Calculated properties

compound  system  theory  remark  result
HF₂⁻-induced splitting of Si(OH)₃-OSiH₃ (SiO₂ model cluster) at its Si–O bond under aqueous conditions  associative pathway, 3 additional explicit waters, etchant concentration 1 mol/L  r2SCAN-D4/SMD//B3LYP-D4  this method missed its lab check; the change with temperature is unreliable  log10 of the reaction rate per bond in 1/s from the Eyring equation at 80 °C with 1 M etchant 6.1
gaseous Nb(OH)2  name: dihydroxoniobium  binary-encounter-Bethe (BEB) theory on Hartree-Fock orbitals with an ωB97M-V threshold  not checked against measurements; Hartree-Fock's electronic state may differ from DFT's  total ionization cross section at an incident electron energy of 50 eV 8.25 Å²; total ionization cross section at an incident electron energy of 70 eV 8.77 Å²; total ionization cross section at an incident electron energy of 100 eV 8.66 Å²; total ionization cross section at an incident electron energy of 200 eV 7.12 Å²; total ionization cross section at an incident electron energy of 500 eV 4.32 Å²; total ionization cross section at an incident electron energy of 1000 eV 2.66 Å²
Cl_O in a-Ga₂O₃  in place of an O atom that had three Ga neighbors at 1.81, 1.87 and 1.92 Å, Fermi level at the bottom of the conduction band, with 1/2 Cl₂ and 1/2 O₂ as references  r²SCAN  a learned potential made the glass; not checked against measurements; one site in one model  defect formation energy, q = +1 4.42 eV; defect formation energy, q = -1 4.81 eV
N on O's site in amorphous InGaZnO4 (cooled at 270 K/ps)  at an O site originally bonded to Ga at 1.82 Å, In at 2.14 Å, In at 2.32 Å  HISS  a learned potential made the glass; not checked against measurements, and a related check on crystals missed; one site in one model  reaction energy ΔE for V_O (charge 0) + ½N₂ → filled site (charge -1) with EF at the conduction band minimum (negative if favourable) -0.12 eV; reaction energy ΔE for V_O (charge +2) + ½N₂ → filled site (charge -1) with EF at the conduction band minimum (negative if favourable) -0.65 eV
amorphous mixed oxide of indium, gallium and zinc in the atomic proportions 4:2:3  In atom (neighbours O at 2.15, 2.17, 2.27, 2.28 and 2.31 Å; H at 1.80 Å; nearest metal In at 3.04 Å; 1.8 Å from the defect) at interstitial H (charge -1; as H on metal; nearest metals In at 1.8 Å, Zn at 2.3 Å, In at 2.8 Å, Zn at 3.0 Å and Zn at 3.1 Å)  r2SCAN ΔSCF  not checked against measurements; a learned potential made the glass; usually not the lowest form at this charge; without the cell's charged background, about 0.2 eV higher per unit of positive charge  In 3d core-level shift (CLS) from the mean In binding energy in the pristine film -0.11 eV
the reaction cyclo[CCCHCHCH]* → cyclo[CCCCHCH]* + H* on Sc/Si-terminated ScSi(010) (axes c < a < b)  -  r2SCAN+rVV10//rev-vdW-DF2  the same calculation in rev-vdW-DF2 missed its lab check; the barrier may be too low, as DFT didn't follow the whole path  intrinsic activation energy of the surface step, from the adsorbed reactant 1.43 eV
pristine Ru(0001)  reaction AlH3(NMe3) → AlH2(NMe3)* + H* (AlH3(NMe3) = trihydrido(trimethylamine)aluminium) at a full inhibitor layer of aniline (bound by aniline → C6H6N* + ½ H2; 1.9 per nm²), less one molecule per cell,, A = 1.57 nm², P = 10 Pa  transition-state theory on optB88-vdW//r2SCAN+rVV10  not checked against measurements; assumes that the H is carried off; with estimated vibrations  lg(r_net / s⁻¹) per site, competing pathways excluded, T = 150 °C 4.4; lg(r_net / s⁻¹) per site, competing pathways excluded, T = 250 °C 4.4; lg(r_net / s⁻¹) per site, competing pathways excluded, T = 350 °C 4.3
transition state of the gas-phase ligand exchange Ir(CH2CHCHCH2)Cp + AlH3 → IrH(CH2CHCHCH2) + AlH2Cp  step 1 of the 2-step singlet mechanism  ωB97X-D3(BJ)  -  Al-C bond distance (bond that forms during the reaction) 2.40 Å; bond order (Mayer) of the Al–C bond formed on going from reactants to products 0.39